First-principles data

Within PBE+D3(BJ), monoclinic Ta$_2$PdS$_6$ (tantalum palladium sulfide) (space group C2/m) (uniaxially strained by +3% along [010], zero transverse strain) is found to have a DOS within ~0.2 eV of E$_F$ of 0.094 states/eV per atom, a strain energy per atom of 9.039 meV per atom and a σ (uniaxial, tension positive) of 5.295 GPa.
Within PBE, tetragonal Ga$_3$PAs$_2$ (space group I-4m2) (remark: without LO-TO splitting) is found to have an ω$_{max}$(Γ) of 336 1/cm.
Within SevenNet-0 (machine-learned potential), hcp Sn (space group P6$_3$/mmc) is found to have an energy relative to the diamond cubic phase of 21.53 meV per atom.
HfWO5 (space group Pm) was studied in PET-OMAD-S (machine-learned potential), where its cell volume per atom equals 14 Å^3/atom.
ScNbO4 (space group P-4m2) was studied in PBE (remark: doubtful), where its m$_e$* equals 0.64 mₑ.
tetragonal YSc$_2$InN$_4$ (yttrium scandium indium nitride) (space group I4/mmm) was studied in PBEsol (remark: doubtful: two programs disagree under PBEsol), where its m$_h$* (harmonic average over directions) equals 0.430 mₑ.
orthorhombic PtPdGeSi (space group Pmc2$_1$) (under uniaxial strain of -0.8% in the [001] direction) was studied in PBEsol, where its cell volume per atom equals 15 Å^3/atom.
Within rVV10, orthorhombic ordered MoS$_{1.5}$Se$_{0.5}$ (space group Pmm2) (remark: doubtful: it includes the strain energy of another functional's geometry) is found to have a heat of formation of -0.9 eV/atom.